Simulation summary

We ran r²SCAN on a Ga atom (bonded to 4 O; 3.51 Å from the defect) at interstitial H (charge -1; as a hydroxyl; nearest metals Ga at 2.4 Å, Zn at 2.6 Å, In at 2.9 Å, Zn at 3.0 Å and Zn at 3.0 Å) in a-InGaZnO (In:Ga:Zn = 1:3:2) (remark: not checked against measurements; a learned potential made the glass; metals trap two of the electrons, and in HSE06 such forms are almost never as stable as charge +1; includes a lasting rearrangement of the glass; without the cell's charged background, about 0.2 eV higher per unit of positive charge; with the core hole its sign may differ) and found that its initial-state Ga 1s binding energy relative to the average for gallium in the defect-free film is -0.17 eV and its initial-state Ga 1s core-level shift (CLS) from the same atom's binding energy in the pristine structure is 0.04 eV.